Simulation summary

ordered Mg0.25Cd0.75Se0.75S0.25 (No. 160) by GGA-PBEsol => volume 26.8 Å³ per atom
SnSi6C (No. 6) by WC => volume 18.4 Å³ per atom
Cu3AlS4 (No. 121), uniaxial strain ε = +1.5% along [001] by HISS => volume 18.0 Å³ per atom
MgZr2Sn (No. 123) by GGA-PBEsol => elastic Debye temperature 327.0 K
Sn3NiN (Cmcm) by PET-OMat-S (machine-learned potential) => bulk modulus 86 GPa
InVO4 (Cmcm) by WC => computed band gap 2.99 eV
Ca4TeSI2 (No. 10) by r2SCAN+SOC => computed band gap 0.00 eV
CaSn2N2 (No. 166) by r2SCANh => computed smallest direct gap 2.040 eV
I8BrCl3 (No. 1) by rVV10 (remark: doubtful) => hole mass (harmonic mean over directions) 0.821 m_e
Ba2Tl2O5 (Ima2) by vdW-DF2 (remark: doubtful: it includes the strain energy of another functional's geometry) => formation energy -1.79 eV per atom
ordered AgAlS1.5Se0.5 (No. 5) by MACE-MPA-0+D3(BJ) (machine-learned potential) => volume 21.7 Å³ per atom
Hf6SeS5 (No. 189) by GGA-PBEsol => volume 16.8 Å³ per atom
Na2ThAs2 (P-3m1), -1.2% biaxial strain in the (11-20) plane by LC-ωPBE (remark: without LO-TO splitting) => highest zone-center phonon frequency 211 cm⁻¹
Cd2Mg3S3Se2 (Imm2) by HSEsol => computed smallest direct gap 2.775 eV, hole mass (harmonic mean over directions) 0.523 m_e
Ta2SbAsO10 (No. 81) by DFT-LDA (remark: doubtful: it includes the strain energy of another functional's geometry) => formation energy -2.29 eV per atom
Li5YO4 (No. 12) by r²SCAN => mean electron effective mass 0.72 electron masses
Ce2N2S (No. 164) by GGA-PBEsol => volume 17.2 Å³ per atom
In3P2N (No. 44) by GGA-PBEsol (remark: without LO-TO splitting) => highest zone-center phonon frequency 504 cm⁻¹
Ge2PtS2Te (P3m1) by PET-OMAD-S (machine-learned potential) => shear modulus (Hill average) 20.56 GPa, Young's modulus (Hill average) 56.86 GPa, elastic constant C11 113.6 GPa, elastic constant C12 70.03 GPa, elastic constant C13 68.03 GPa, elastic constant C33 92.44 GPa
Pd4Mg3In5 (P-43m) by PET-OMat-S (machine-learned potential) => bulk modulus 66 GPa
Mg2La2Ag2SiGe3 (C2) by r²SCAN => density 6.167 g/cm³, mean distance to the nearest neighbour 2.702 Å, lattice constant a 6.123 Å, lattice constant b 11.31 Å, lattice constant c 6.127 Å, β of the conventional cell 90.21 °
CaLaTi2O6 (No. 155) by GGA-PBEsol => volume 11.6 Å³ per atom
Al2CTe (I-42d) by HSE => computed smallest direct gap 1.397 eV
Ti2MoAu (No. 123) by vdW-DF-cx => formation energy -0.38 eV per atom
Sn5C3 (I-42m) by GGA-PBEsol => formation energy 0.85 eV per atom
PbSi4C2Ge3 (Imm2) by HSE => volume 18.0 Å³ per atom
Nb5Ni (No. 65), at 20 GPa by r²SCAN (remark: without LO-TO splitting) => highest zone-center phonon frequency 290 cm⁻¹
ordered Ge0.75Si0.25 (No. 160), -1% isotropic strain within the (0001) plane by GGA-PBEsol => energy relative to the unstrained cell 2.547 meV/atom, mean in-plane stress, positive in tension -1.886 GPa
CaZnAsF (No. 129) by PET-OMAD-S (machine-learned potential) => volume 16.9 Å³ per atom
TaAl (P-6m2) by GGA-PBEsol => resistivity at 300 K 14.2 μΩ cm [experiment: TaAl (phase not stated): resistivity = 27 μΩ cm]
MgPt2In (No. 123) by r²SCAN (remark: doubtful) => mean Fermi velocity 9.505 10⁵ m/s
Ge3Si2C (I-4m2) by GGA-PBEsol => elastic Debye temperature 480.3 K